First-principles data

- beta-Si₃N₄, Os-on-Si substitution, charge +2, spin 1, about Cs symmetry, nucleus: Os with 4 N at 1.81 to 1.89 Å, part of the defect and with the most spin: DD-PBE0 on HSE06 geometries (remark: transition-metal guests' couplings missed their lab check; the ground state is unsure; the orbital term is left out, and may be large; the isotropic part lacks core polarization) axial ¹⁸⁹Os hyperfine coupling b (A∥ = a + 2b) -21.8 MHz
- alpha-quartz SiO₂, Os-on-Si substitution, charge +2, spin 1, about C2 symmetry, nucleus: Os with 4 O at 1.77 to 1.78 Å, part of the defect and with the most spin: r²SCAN on HSE06 geometries (remark: transition-metal guests' couplings missed their lab check; the ground state is unsure; the orbital term is left out, and may be large; the isotropic part lacks core polarization; in a test radical the isotropic part was over 25% off the all-electron value) axial ¹⁸⁹Os hyperfine coupling b (A∥ = a + 2b) -9.56 MHz
- 4H-SiC in P63mc, Os on Si's site, 4H polytype, charge -1, spin 1/2, on the hexagonal site of Si, about Cs symmetry, nucleus: Os with 4 C at 2.00 to 2.06 Å, part of the defect and with the most spin: r²SCAN on HSE06 geometries (remark: transition-metal guests' couplings missed their lab check; the orbital term is left out, and may be large; the isotropic part lacks core polarization; in a test radical the isotropic part was over 25% off the all-electron value) axial ¹⁸⁹Os hyperfine coupling b (A∥ = a + 2b) 77.7 MHz